Calculated properties

r2SCAN predicts that ordered Ge0.375Si0.625 [Amm2] ((100) in-plane biaxial strain of +1%) has a hole mass (harmonic mean over directions) of 0.165 m_e.